Calculated properties

compound & case & theory & remark & result \\
\hline
amorphous indium gallium oxide with an atomic In:Ga ratio of 3:1 & O atom (bonded to 3 In at 2.09 to 2.21 Å), defect-free, melt-quenched sample 3 & r2SCAN with semicore states & such values missed their lab check; a learned potential made the glass & ¹⁷O NMR quadrupolar coupling parameter C_Q 4.82 MHz \\
gaseous (cyclopentadienyl)tris(dimethylamido)titanium (TiCp(NMe2)3) & N atom (bonded to 2 C and Ti; one of 3 alike), isolated molecule & PBEsol ΔSCF on r2SCAN+rVV10 geometries & - & N 1s core-electron binding energy (CEBE) relative to vacuum after calibration to a single measured line 403.03 eV; N 1s core-level shift with respect to N bound to 3 H atoms in gaseous NH$_{3}$ -2.49 eV \\
gas-phase reaction SiMe3Cl + H2O → SiMe3(OH) + HCl & - & ωB97M-V//PBE0-D3(BJ) & not checked against measurements; the barrier from the reactants' complex may be much higher & Δ‡H (one step, 298 K, from separated reactants) 100.1 kJ mol⁻¹; apparent Gibbs free energy barrier of the single step at 298 K and 1 bar, relative to infinitely separated reactants 144 kJ mol⁻¹; apparent Gibbs free energy barrier of the single step at 500 K and 1 bar, relative to infinitely separated reactants 174 kJ mol⁻¹; apparent Gibbs free energy barrier of the single step at 700 K and 1 bar, relative to infinitely separated reactants 204 kJ mol⁻¹ \\
vacuum-separated Hf$_{0.5}$Zr$_{0.5}$O$_{2}$ (001) slab containing 6 cation planes and constructed from the non-centrosymmetric orthorhombic structure (space group Pca2_1) & polar axis c, Hf and Zr in alternate planes, at +1.5% biaxial strain, bare, faces named by its polarization as cut & one-shot HSE06 on r2SCAN+rVV10 orbitals and geometries & not checked against measurements & bulk energy change from the unstrained monoclinic (P21/c) phase to the parent crystal at the slab's strain 88.9 meV per cation \\